Simulation summary

Formula; Symmetry; System; Method; Result
tetragonal CrTiMoO6; #102; (110) facet, outermost layer 3 O, subsurface Cr2Ti2Mo2O6; r2SCAN+U; atom-projected moment m of the Cr atoms closest to the surface 2.37 μB
perovskite YTiO3; Pnma; (100) surface, ending in 2 O over Y; r²SCAN; atom-projected moment m of the Ti atoms closest to the surface 0.47 μB
monoclinic VSiO3; #15; (110) facet, outermost layer O, subsurface V; r2SCAN+U; atom-projected moment m of the V atoms closest to the surface 2.03 μB
tetragonal Fe5B2P; #140; (101) facet, outermost layer half a layer of P, subsurface Fe; r²SCAN; atom-projected moment m of the Fe atoms closest to the surface 2.76 μB
GdTaO4; P2/c; (010) surface, ending in 2 O over Gd; r²SCAN; atom-projected moment m of the Gd atoms closest to the surface 6.84 μB
tetragonal FeCo2Al3; #123; (103) facet, outermost layer FeCo2Al3, subsurface FeCo2Al3; r²SCAN; "atom-projected moment m of the Co atoms closest to the surface 1.13 μB; atom-projected moment m of the Fe atoms closest to the surface 2.64 μB"
tetragonal Cu[B(OH)4]Cl; #85; (001) facet, outermost layer Cl, subsurface 4 H; r²SCAN; atom-projected moment m of the Cu atoms closest to the surface 0.72 μB
sarcopside-type Ni3(PO4)2; #14; (100) facet, outermost layer O, subsurface NiPO2; r2SCAN+U; atom-projected moment m of the Ni atoms closest to the surface 1.70 μB
monoclinic La2Co2Ga2C; #12; (100) facet, outermost layer Ga (out of CoGa), subsurface Co (out of CoGa) and La; r²SCAN; atom-projected moment m of the Co atoms closest to the surface 0.78 μB
orthorhombic VO; #59; (101) facet, outermost layer VO, subsurface VO; r2SCAN+U; atom-projected moment m of the V atoms closest to the surface 2.20 μB
Ni4N; Pm-3m; (110) surface, ending in half a plane of Ni over Ni2N; r²SCAN; atom-projected moment m of the Ni atoms closest to the surface 0.55 μB
spinel Ni2GeO4; -; (311) facet, outermost layer half a layer of Ni, subsurface 4 O; r2SCAN+U; atom-projected moment m of the Ni atoms closest to the surface 1.53 μB
orthorhombic PbYb2S4; #62; (110) facet, outermost layer half a layer of S, subsurface YbS, YbS, Pb2S2, YbS, YbS and 2 S; r2SCAN+rVV10; atom-projected moment m of the Yb atoms closest to the surface 0.33 μB
cubic Mn3ZnC; #221; (110) facet, outermost layer half a layer of Mn, subsurface MnZnC; r²SCAN; atom-projected moment m of the Mn atoms closest to the surface 3.57 μB
cubic NbFe4Ru; #216; (110) facet, outermost layer half a layer of Fe, subsurface NbFe2Ru; r²SCAN; "atom-projected moment m of the Fe atoms closest to the surface 3.10 μB; atom-projected moment m of the Nb atoms closest to the surface 0.81 μB; atom-projected moment m of the Ru atoms closest to the surface 1.07 μB"
orthorhombic InMoO4; #65; (010) facet, outermost layer O, subsurface InMoO2; r2SCAN+U; atom-projected moment m of the Mo atoms closest to the surface 0.52 μB
triclinic BaMnP2O7; #2; (010) facet, outermost layer 2 O, subsurface Mn; r2SCAN+U; atom-projected moment m of the Mn atoms closest to the surface 4.23 μB
tetragonal V3Cr2Ga; #123; (101) facet, outermost layer 0.5 Cr (out of VCr), subsurface VCr0.5 (out of VCr) and VGa; r²SCAN; "atom-projected moment m of the Cr atoms closest to the surface 3.08 μB; atom-projected moment m of the V atoms closest to the surface 2.09 μB"
Ba4YMn3O12; R-3m; (01-12) surface, ending in BaO over Ba; r²SCAN; atom-projected moment m of the Mn atoms closest to the surface 2.18 μB
monoclinic Ba2Gd(BO3)2Cl; #11; (001) facet, outermost layer Ba, subsurface Cl; r²SCAN; atom-projected moment m of the Gd atoms closest to the surface 6.86 μB
AuCu3-type UIn3; -; (111) facet, outermost layer UIn3, subsurface UIn3; r²SCAN; atom-projected moment m of the U atoms closest to the surface 2.71 μB
MgMn2Se3; Immm; (101) surface, ending in MnSe over MgSe; r²SCAN; atom-projected moment m of the Mn atoms closest to the surface 4.28 μB
hollandite-type KV4O8; -; (100) facet, outermost layer half a layer of K, subsurface O; r²SCAN; atom-projected moment m of the V atoms closest to the surface 0.90 μB
NiAs-type MnSb; #194; (0001) facet, outermost layer half a layer of Sb, subsurface Mn; r²SCAN; atom-projected moment m of the Mn atoms closest to the surface 4.06 μB
tetragonal FeCoSn4; #97; (100) facet, outermost layer 2 Sn, subsurface FeCo; r²SCAN; "atom-projected moment m of the Co atoms closest to the surface 0.97 μB; atom-projected moment m of the Fe atoms closest to the surface 2.65 μB"
cubic Ba2MnUO6; #225; (100) facet, outermost layer half a layer of Ba2O2, subsurface MnUO4; r2SCAN+U; atom-projected moment m of the Mn atoms closest to the surface 3.99 μB
WOF3; P212121; (001) surface, ending in half a plane of F over W, OF, OF, W, 4 F and W; r2SCAN+U; atom-projected moment m of the W atoms closest to the surface 0.36 μB
cubic HfVF6; #225; (100) facet, outermost layer half a layer of F, subsurface HfVF4, 2 F and HfVF4; r2SCAN+U; atom-projected moment m of the V atoms closest to the surface 2.23 μB
hexagonal Sc2Fe3Al; #194; (10-11) facet, outermost layer half a layer of Al, subsurface ScFe; r²SCAN; atom-projected moment m of the Fe atoms closest to the surface 2.77 μB
orthorhombic CeTeCl; #62; (100) facet, outermost layer Te, subsurface Cl; r2SCAN+rVV10; atom-projected moment m of the Ce atoms closest to the surface 1.03 μB
triclinic BaAg2CuV2O8; #2; (001) facet, outermost layer half a layer of Cu, subsurface O, O, Ag, O, V, O and Ba; r²SCAN; atom-projected moment m of the Cu atoms closest to the surface 0.48 μB
tetragonal ZnMn2F6; #136; (001) facet, outermost layer half a layer of ZnF2, subsurface MnF2; r2SCAN+U; atom-projected moment m of the Mn atoms closest to the surface 4.06 μB